monoclinic HgRuCl6 (C2/m, No. 12); r2SCAN+rVV10 shifted to the HSE06 gap; long-wavelength refractive index 2.24; ion-clamped dielectric constant 5.02; n at 589 nm 2.48; long-wavelength Δn 0.252; double refraction for 589 nm light 0.401; direct-transition absorption onset at α = 1 × 10⁴ cm⁻¹ 2.21 eV
PbBiBS4 (P21); r2SCAN shifted to the HSE06 gap + SOC; long-wavelength refractive index 2.88; ion-clamped dielectric constant 8.30; n at 589 nm 3.31; long-wavelength Δn 0.382; double refraction for 589 nm light 0.648; direct-transition absorption onset at α = 1 × 10⁴ cm⁻¹ 2.30 eV
triclinic C30H28B2N2O4 (P-1, No. 2); r2SCAN+rVV10 shifted to the HSE06 gap; long-wavelength refractive index 1.83; ion-clamped dielectric constant 3.35; n at 589 nm 1.90; long-wavelength Δn 0.313; double refraction for 589 nm light 0.372; Abbe coefficient 15
trigonal BaNbVO6 (P3, No. 143); r2SCAN shifted to the HSE06 gap; long-wavelength refractive index 2.08; ion-clamped dielectric constant 4.32; n at 589 nm 2.15; long-wavelength Δn 0.216; double refraction for 589 nm light 0.250; Abbe coefficient 21
rhombohedral AcBrClF (R3m, No. 160); r2SCAN+rVV10 shifted to the HSE06 gap; long-wavelength refractive index 1.79; ion-clamped dielectric constant 3.22; n at 589 nm 1.82; long-wavelength Δn 0.015; double refraction for 589 nm light 0.015; Abbe coefficient 43
trigonal Li2UAt6 (P-31m, No. 162); r2SCAN+rVV10 shifted to the HSE06 gap; long-wavelength refractive index 2.22; ion-clamped dielectric constant 4.91; n at 589 nm 2.38; long-wavelength Δn 0.028; double refraction for 589 nm light 0.034; direct-transition absorption onset at α = 1 × 10⁴ cm⁻¹ 2.25 eV
rhombohedral CmH2At (R-3m, No. 166); r2SCAN+rVV10 shifted to the HSE06 gap; long-wavelength refractive index 2.49; ion-clamped dielectric constant 6.22; n at 589 nm 2.65; long-wavelength Δn 0.012; double refraction for 589 nm light 0.037; direct-transition absorption onset at α = 1 × 10⁴ cm⁻¹ 3.00 eV
tetragonal AmAsO4 (I41/a, No. 88); r2SCAN shifted to the HSE06 gap; long-wavelength refractive index 1.90; ion-clamped dielectric constant 3.61; n at 589 nm 1.93; long-wavelength Δn 0.002; double refraction for 589 nm light 0.003; Abbe coefficient 43
triclinic NaFeCl14 (P1, No. 1); r2SCAN+rVV10 shifted to the HSE06 gap; long-wavelength refractive index 2.18; ion-clamped dielectric constant 4.74; n at 589 nm 2.60; long-wavelength Δn 0.284; double refraction for 589 nm light 0.557; direct-transition absorption onset at α = 1 × 10⁴ cm⁻¹ 1.69 eV
triclinic C20H30N4O10 (P-1, No. 2); r2SCAN+rVV10 shifted to the HSE06 gap; long-wavelength refractive index 1.66; ion-clamped dielectric constant 2.76; n at 589 nm 1.69; long-wavelength Δn 0.248; double refraction for 589 nm light 0.284; Abbe coefficient 30
monoclinic C13H16O3 (P21, No. 4); r2SCAN+rVV10 shifted to the HSE06 gap; long-wavelength refractive index 1.68; ion-clamped dielectric constant 2.81; n at 589 nm 1.70; long-wavelength Δn 0.110; double refraction for 589 nm light 0.124; Abbe coefficient 35
monoclinic Ca3Fe2Ga2O10 (Pc, No. 7); r2SCAN+U shifted to the HSE06 gap; long-wavelength refractive index 2.40; ion-clamped dielectric constant 5.76; n at 589 nm 2.98; long-wavelength Δn 0.206; double refraction for 589 nm light 0.611; direct-transition absorption onset at α = 1 × 10⁴ cm⁻¹ 1.79 eV
orthorhombic LiLa4PdO8 (Cmmm, No. 65); r2SCAN shifted to the HSE06 gap; long-wavelength refractive index 2.50; ion-clamped dielectric constant 6.26; n at 589 nm 1.68; long-wavelength Δn 0.509; double refraction for 589 nm light 0.474; direct-transition absorption onset at α = 1 × 10⁴ cm⁻¹ 1.24 eV
KCu2InF8 (I422); r2SCAN shifted to the HSE06 gap; long-wavelength refractive index 1.50; ion-clamped dielectric constant 2.26; n at 589 nm 1.51; long-wavelength Δn 0.021; double refraction for 589 nm light 0.024; Abbe coefficient 69
trigonal Rb2NaRhCl6 (P-3m1, No. 164); r2SCAN+rVV10 shifted to the HSE06 gap; long-wavelength refractive index 1.77; ion-clamped dielectric constant 3.14; n at 589 nm 1.81; long-wavelength Δn 0.009; double refraction for 589 nm light 0.012; Abbe coefficient 24
Tl4Y3US8 (R-3m); r2SCAN+rVV10 shifted to the HSE06 gap; long-wavelength refractive index 2.72; ion-clamped dielectric constant 7.42; n at 589 nm 2.46; long-wavelength Δn 0.062; double refraction for 589 nm light 0.191; direct-transition absorption onset at α = 1 × 10⁴ cm⁻¹ 1.27 eV
tetragonal BiAuF6 (P41212, No. 92); r2SCAN shifted to the HSE06 gap; long-wavelength refractive index 1.74; ion-clamped dielectric constant 3.04; n at 589 nm 1.79; long-wavelength Δn 0.087; double refraction for 589 nm light 0.109; Abbe coefficient 21
Rb2NaTlF6 (Fm-3m); r2SCAN shifted to the HSE06 gap; long-wavelength refractive index 1.49; ion-clamped dielectric constant 2.22; n at 589 nm 1.50; Abbe coefficient 61; direct-transition absorption onset at α = 1 × 10⁴ cm⁻¹ 6.32 eV; calculated absorption onset energy minus bandgap 0.63 eV
monoclinic Sr2CeHfO6 (P21/c, No. 14); r2SCAN shifted to the HSE06 gap; long-wavelength refractive index 1.98; ion-clamped dielectric constant 3.93; n at 589 nm 2.03; long-wavelength Δn 0.013; double refraction for 589 nm light 0.014; Abbe coefficient 31
monoclinic PdAsO4 (C2/c, No. 15); r2SCAN shifted to the HSE06 gap; long-wavelength refractive index 2.31; ion-clamped dielectric constant 5.35; n at 589 nm 3.00; long-wavelength Δn 0.652; double refraction for 589 nm light 1.481; direct-transition absorption onset at α = 1 × 10⁴ cm⁻¹ 1.63 eV
monoclinic RbK3Cu2P2 (Pm, No. 6); r2SCAN+rVV10 shifted to the HSE06 gap; long-wavelength refractive index 2.42; ion-clamped dielectric constant 5.85; n at 589 nm 2.84; long-wavelength Δn 0.390; double refraction for 589 nm light 0.793; direct-transition absorption onset at α = 1 × 10⁴ cm⁻¹ 2.23 eV
monoclinic C10H4F2 (P21/c, No. 14); r2SCAN+rVV10 shifted to the HSE06 gap; long-wavelength refractive index 1.91; ion-clamped dielectric constant 3.64; n at 589 nm 2.01; long-wavelength Δn 0.529; double refraction for 589 nm light 0.633; Abbe coefficient 10
triclinic KHg2SnBr8 (P-1, No. 2); r2SCAN+rVV10 shifted to the HSE06 gap; long-wavelength refractive index 2.30; ion-clamped dielectric constant 5.28; n at 589 nm 2.20; long-wavelength Δn 0.367; double refraction for 589 nm light 0.328; direct-transition absorption onset at α = 1 × 10⁴ cm⁻¹ 0.86 eV
K3La2YS6 (C2/m); r2SCAN+rVV10 shifted to the HSE06 gap; long-wavelength refractive index 2.14; ion-clamped dielectric constant 4.57; n at 589 nm 2.24; long-wavelength Δn 0.110; double refraction for 589 nm light 0.135; Abbe coefficient 15
hexagonal Gd3NiAlS7 (P63, No. 173); r2SCAN shifted to the HSE06 gap; long-wavelength refractive index 2.48; ion-clamped dielectric constant 6.15; n at 589 nm 2.61; long-wavelength Δn 0.025; double refraction for 589 nm light 0.049; Abbe coefficient 13
triclinic LaAg(SO4)2 (P-1, No. 2); r2SCAN shifted to the HSE06 gap; long-wavelength refractive index 1.72; ion-clamped dielectric constant 2.97; n at 589 nm 1.74; long-wavelength Δn 0.038; double refraction for 589 nm light 0.040; Abbe coefficient 71
ZnMn2O4 (I41/amd); r2SCAN+U shifted to the HSE06 gap; long-wavelength refractive index 2.12; ion-clamped dielectric constant 4.49; n at 589 nm 2.20; long-wavelength Δn 0.278; double refraction for 589 nm light 0.291; Abbe coefficient 16; vs measured: refractive index = 2.34 (hetaerolite, at 589 nm, in the basal plane)
ZrMoO4 (C2/m); r2SCAN+U shifted to the HSE06 gap; long-wavelength refractive index 2.36; ion-clamped dielectric constant 5.58; n at 589 nm 2.42; long-wavelength Δn 0.361; double refraction for 589 nm light 0.314; direct-transition absorption onset at α = 1 × 10⁴ cm⁻¹ 1.71 eV
triclinic C10H15AuClOP (P-1, No. 2); r2SCAN+rVV10 shifted to the HSE06 gap; long-wavelength refractive index 1.81; ion-clamped dielectric constant 3.29; n at 589 nm 1.86; long-wavelength Δn 0.192; double refraction for 589 nm light 0.217; Abbe coefficient 26
Ba2Mg7H18 (P-1); r2SCAN shifted to the HSE06 gap; long-wavelength refractive index 1.92; ion-clamped dielectric constant 3.68; n at 589 nm 1.98; long-wavelength Δn 0.013; double refraction for 589 nm light 0.014; Abbe coefficient 22
Ca2MgRhO6 (P21/c); r2SCAN shifted to the HSE06 gap; long-wavelength refractive index 2.90; ion-clamped dielectric constant 8.40; n at 589 nm 4.22; long-wavelength Δn 0.110; double refraction for 589 nm light 0.322; direct-transition absorption onset at α = 1 × 10⁴ cm⁻¹ 1.57 eV
monoclinic Tl3Ce2BiS6 (C2/m, No. 12); r2SCAN+rVV10 shifted to the HSE06 gap; long-wavelength refractive index 2.52; ion-clamped dielectric constant 6.36; n at 589 nm 2.65; long-wavelength Δn 0.009; double refraction for 589 nm light 0.016; direct-transition absorption onset at α = 1 × 10⁴ cm⁻¹ 3.04 eV